Simulation summary

formula	space group	functional	remark	ΔH_mix relative to Zr3Cu5 (P4/mmm) and Hf3Cu5 (P4/mmm) [meV atom⁻¹]
Hf2ZrCu5	No. 139	SOGGA	doubtful: it includes the strain energy of another functional's geometry	-1.871